Ge2Te3 (space group #2) was studied in r²SCAN+rVV10, where its magnetic moment equals 0.00 μB per atom. Within r²SCAN+rVV10, Mo3Se4 (molybdenum selenide) (space group #148) is found to have a magnetic moment of 0.00 μB per atom. Ti4CN (space group #74) was studied in PBEsol, where its magnetic moment equals 0.00 μB per atom. SnSeS2 (space group #11) was studied in r²SCAN+rVV10, where its magnetic moment equals 0.00 μB per atom. Within r2SCAN, ordered Ba0.875Ca0.125Ga4O7 (space group #5) is found to have a magnetic moment of 0.00 μB per atom. Within r2SCAN, LaPd5Si3 (lanthanum palladium silicide) (space group #63) is found to have a magnetic moment of 0.00 μB per atom. Ca2Rh12Ge7 (calcium rhodium germanide) (space group #174) was studied in r2SCAN, where its magnetic moment equals 0.00 μB per atom. Within r2SCAN, Bi5AlGeO12 (space group #5) is found to have a magnetic moment of 0.00 μB per atom.